Computed values

When hexagonal NaGa₃Al intermetallic (P6/mmm, no. 191) is calculated with PET-MAD-S 1.6 (machine-learned potential), the bulk modulus K is 46 GPa. When B2 TiAu (Pm3̄m, no. 221) is calculated with DFT (PBE), the bulk modulus K is 134 GPa. When alpha-wolfram is calculated with DFT (PBE), the bulk modulus K is 304 GPa. As measured, it has a bulk modulus of 310 GPa (bcc, 298 K). When monoclinic hafnium titanium niobium nitride HfTi₂Nb₃N₆ (C2/m, no. 12) is calculated with SevenNet-0 (machine-learned potential), the bulk modulus K is 268 GPa. When orthorhombic In₃P₂As (Imm2, no. 44) is calculated with MACE-MPA-0 (machine-learned potential), the bulk modulus K is 64 GPa. We ran DFT (PBE) on trigonal tellurium and found that its bulk modulus K is 21 GPa. In experiments on it, the bulk modulus is 23 GPa (measurement temperature between 1 and 300 K). We ran PET-OMAD-S (machine-learned potential) on Zr3WGe3Si5 (P2) and found that its bulk modulus K is 137 GPa. When Cs2Sn2Cl3Br3 (P4mm) is calculated with PET-OMAD-S+D3(BJ) (machine-learned potential), the bulk modulus K is 24 GPa. When tetragonal Pb₂CuIn intermetallic (P4/mmm, no. 123) is calculated with MACE-MPA-0 (machine-learned potential), the bulk modulus K is 43 GPa. We ran PET-OMat-S+D3(BJ) (machine-learned potential) on Sc2In2GaN5 (R3m) and found that its bulk modulus K is 188 GPa. When cubic magnesium telluride (F4̄3m, no. 216) is calculated with MACE-MPA-0 (machine-learned potential), the bulk modulus K is 36 GPa. When monoclinic bismuth vanadium nitride Bi₃V₃N₈ (Pm, no. 6) is calculated with DFT (PBE), the bulk modulus K is 44 GPa. We ran EAM (force field) on rhombohedral Fe₂CoNi₂ intermetallic (R3̄m, no. 166) and found that its bulk modulus K is 153 GPa. When tetragonal Fe₅Co₂Pt₂Ni intermetallic (P4/mmm, no. 123) is calculated with SevenNet-l3i5 (machine-learned potential) (remark: doubtful: it relaxed to a cell whose proportions differ from the given one's by over 8%), the bulk modulus K is 104 GPa. When Ta3Al5 (Pmmm) is calculated with PET-MAD-S 1.6 (machine-learned potential), the bulk modulus K is 137 GPa. We ran rigid-ion Morse (force field) on monoclinic ordered Sn₀.₇₅Si₀.₂₅O₂ (C2, no. 5) and found that its bulk modulus K is 156 GPa. We ran r2SCAN+D3(BJ)-ATM on trigonal GeSSe (P3m1, no. 156) and found that its bulk modulus K is 37 GPa. When trigonal InGa₂NAs₂ (P3m1, no. 156) is calculated with DFT (LDA), the bulk modulus K is 79 GPa. When Al (Fm-3m) is calculated with DFT (PBEsol), the bulk modulus K is 83 GPa. Experiment gives it a bulk modulus of 70 GPa. We ran DFT (r2SCAN) on zinc-blende GaP (F-43m) and found that its bulk modulus K is 90 GPa. Experiment gives it a bulk modulus of 89 GPa (cubic). We ran MACE-MPA-0 (machine-learned potential) on orthorhombic Mn₂SiB (Pmn2₁, no. 31) and found that its bulk modulus K is 177 GPa. When hexagonal ordered W₀.₅Mo₀.₅Rh₃ (P6̄m2, no. 187) is calculated with MACE-MPA-0 (machine-learned potential), the bulk modulus K is 315 GPa. When cubic NaSn₃ intermetallic (Pm3̄m, no. 221) (fixed NaPb₃ cell) is calculated with DFT (PBEsol), the bulk modulus K is 26 GPa. We ran PET-OMat-S (machine-learned potential) on monoclinic scandium indium nitride Sc₅In₂N₇ (C2/m, no. 12) (ordered C2/m structure with 38% unlike-atom pairs) and found that its bulk modulus K is 181 GPa.